Computed values

crystal, space group, theory, electronic density of states near the Fermi level (within about 0.4 eV) [states/eV per atom]
Au2CaSi2, Fmmm, optB88-vdW, 0.292